{"formula": "Ni-Mo compound NiMo", "sg": "P4/mmm, No. 123", "xc": "GGA-PBEsol", "remark": "without LO-TO splitting", "highest zone-center phonon frequency [cm-1]": 245}
{"formula": "hafnium zirconium titanium silicide HfZr2TiSi8", "sg": "Cm, No. 8", "xc": "SevenNet-0 (machine-learned potential)", "volume [Å³/atom]": 16.2}
{"formula": "PdCoOSe", "sg": "R3m", "case": "+0.75% uniaxial strain along [0001]", "xc": "GGA-PBEsol", "mean transverse strain [%]": -0.369}
{"formula": "Tb-Zn-Ga compound TbZn2Ga", "sg": "Fm-3m, No. 225", "xc": "GGA-PBE", "net magnetic moment [μB/atom]": 1.65}